DFT results

[r²SCAN ΔSCF on r²SCAN+rVV10 geometries] fluorinated wurtzite ZnO(10-10), with 11.9 F per nm², surface Zn atom (bonded to 2 O and 2 F, and to O of the adsorbate; 2.6 Å below the adsorbate-free surface's top heavy atom) beside reacted hexafluoroacetylacetone (enol) (split into C5HF6O2 (on Zn) and H (on O)), coverage 0.75 per nm² (remark: its lab check passed, but had no case like this; the surface is metastable, as it has a lower form; its calibration, in a metal, may not carry over; other products may be lower): core-level Zn 2p3/2 binding energy (from the vacuum level of the adsorbate-free surface, calibrated to one measured line) = 1028.66 eV